Calculated properties

1. ionizing collision of an electron with a free CoHCl2 molecule producing CoHCl + Cl⁺ + 2e: B2GP-PLYP-D3(BJ)//ωB97X-D3(BJ) (remark: not checked against measurements; spin-contaminated) thermochemical threshold Eth(0 K) 15.25 eV
2. PF3⁻ + Ni(PF3)3 fragmentation channel in DEA to gaseous Ni(PF3)4: ωB97M-V//ωB97X-D3(BJ) (remark: not checked against measurements) thermochemical threshold Eth(0 K) 1.81 eV
3. gas-phase dissociative electron attachment e⁻ + NEtMe → C2H5⁻ + NMe, parent molecule: ethylmethylaminyl radical: CCSD(T)//ωB97X-D3(BJ) (remark: not checked against measurements) thermochemical threshold Eth(0 K) 3.30 eV
4. gas-phase dissociative electron attachment e⁻ + C6H5I → Ph⁻ + I, parent molecule: iodobenzene: CCSD(T)//ωB97X-D3(BJ) (remark: not checked against measurements) thermochemical threshold Eth(0 K) 1.72 eV
5. gas-phase dissociative ionization e⁻ + AsCl2(NEt2) → AsCl(NEt2) + Cl⁺ + 2 e⁻: ωB97M-V//ωB97X-D3(BJ) (remark: not checked against measurements) thermochemical threshold Eth(0 K) 16.30 eV
6. gas-phase dissociative ionization e⁻ + hfac → CF3C(O)CHCO⁺ + CF3 + 2 e⁻, parent molecule: the neutral radical of the hexafluoroacetylacetonato ligand: B2GP-PLYP-D3(BJ)//ωB97X-D3(BJ) (remark: not checked against measurements) thermochemical threshold Eth(0 K) 11.01 eV
7. gas-phase DEA channel SiO(OH) + e⁻ → SiO⁻ + OH: PBE0-D3(BJ)//ωB97X-D3(BJ) (remark: not checked against measurements) thermochemical threshold Eth(0 K) 2.45 eV
8. the gas-phase dissociative electron attachment e⁻ + W(CF3)Cl5 → WCl5 + CF3⁻: B2GP-PLYP-D3(BJ)//ωB97X-D3(BJ) (remark: not checked against measurements) thermochemical threshold Eth(0 K) -0.62 eV
9. gas-phase dissociative ionization e⁻ + GaCl2(OiPr) → GaCl(OiPr) + Cl⁺ + 2 e⁻: ωB97M-V//ωB97X-D3(BJ) (remark: not checked against measurements) thermochemical threshold Eth(0 K) 17.20 eV
10. SiI3 + F⁻ channel of DEA to gaseous SiFI3: ωB97M-V//ωB97X-D3(BJ) (remark: not checked against measurements) thermochemical threshold Eth(0 K) 2.85 eV
11. ionizing collision of an electron with a free ZrH2 molecule producing ZrH + H⁺ + 2e: r2SCAN-D4//ωB97X-D3(BJ) (remark: not checked against measurements; a ground state's spin is unsure) thermochemical threshold Eth(0 K) 16.48 eV
12. reaction C2HF5(g) + e⁻ → CHF2CF2⁺(g) + F(g) + 2e⁻, parent molecule: pentafluoroethane: CCSD(T)//ωB97X-D3(BJ) thermochemical threshold Eth(0 K) 14.30 eV